Computed values

* tetragonal MgTaN2 (space group I4_1/amd): MACE-MPA-0 (machine-learned potential) softest optical mode frequency at q = 0 (negative if unstable) 77.84 1/cm
* orthorhombic Ta6NiPt3 (space group Amm2), under biaxial strain of -1.5% in the (100) plane: EAM (force field) softest optical mode frequency at q = 0 (negative if unstable) 38.32 1/cm
* rhombohedral NaRuF6 (space group R-3): BLYP softest optical mode frequency at q = 0 (negative if unstable) 98.06 1/cm
* orthorhombic Zr6Cr3Ir2Pt (space group Cmmm): DFT-r2SCAN softest optical mode frequency at q = 0 (negative if unstable) 60.42 1/cm
* tetragonal InAlPb2 (space group P4/mmm): DFT-HSE06 (remark: doubtful: it relaxed to a cell whose proportions differ from the given one's by over 8%) softest optical mode frequency at q = 0 (negative if unstable) 31.02 1/cm
* hexagonal MoVTe4 (space group P-6m2), uniaxially strained by -3% along [1-100]: rVV10 softest optical mode frequency at q = 0 (negative if unstable) 21.29 1/cm
* Hf2Ti2O (space group P-3m1), on the lattice of Hf2Zr2O: DFT-r2SCAN softest optical mode frequency at q = 0 (negative if unstable) 57.26 1/cm
* cubic HfFe5 (space group F-43m), uniaxial ε_[110] = +3.6%, ε⊥ = 0: DFT-r2SCAN softest optical mode frequency at q = 0 (negative if unstable) 143.3 1/cm
* hexagonal BaSi2 (space group P6/mmm), under biaxial strain of -3% in the (11-20) plane: DFT-r2SCAN softest optical mode frequency at q = 0 (negative if unstable) -29.41 1/cm
* Cd4S2SeTe (space group R3m): PET-MAD-S 1.6 (machine-learned potential) softest optical mode frequency at q = 0 (negative if unstable) 29.08 1/cm
* trigonal Zr2O (space group P-3m1): HISS softest optical mode frequency at q = 0 (negative if unstable) 136.0 1/cm
* cubic CaV2O4 (space group Fd-3m): DFT-r2SCAN (remark: doubtful: the run may have ended in a false, metastable or unconverged electronic or spin state) softest optical mode frequency at q = 0 (negative if unstable) -1107 1/cm
* rhombohedral Cu5Ge (space group R32): DFT-HSE06 softest optical mode frequency at q = 0 (negative if unstable) 95.49 1/cm
* Hf2InO (space group R3m): DFT-PBEsol softest optical mode frequency at q = 0 (negative if unstable) 62.95 1/cm
* tetragonal Ta2Pd (space group I4/mmm): PET-OMat-S (machine-learned potential) softest optical mode frequency at q = 0 (negative if unstable) 84.20 1/cm
* rhombohedral In5PBi2Sb2 (space group R3m), in the unit cell of Ga5PBi2Sb2: DFT-PBEsol softest optical mode frequency at q = 0 (negative if unstable) -25.82 1/cm